First-principles data

compound	symmetry	theory	result
OsReCl6	P-31m	r²SCAN+rVV10	magnetization M 0.0 μB per atom
Na5Mo3S8	R3m	DFT (r2SCAN)	magnetization M 0.0 μB per atom
FeTaCl7	P42/mmc	r²SCAN+rVV10	calculated energy band gap 0.9 eV
Pd3BrCl5	P-1	r²SCAN+rVV10	magnetization M 0.0 μB per atom